| formula | symmetry | case | method | distance from the Bi atom to its nearest neighbour, In (charge 0) [Å] | displacement of the Bi atom from the lattice site (charge 0) [Å] |
|---|---|---|---|---|---|
| In4AsP3 | P-43m | Bi on P's site, an ordered alloy | HSE06 | 2.78 | 0.01 |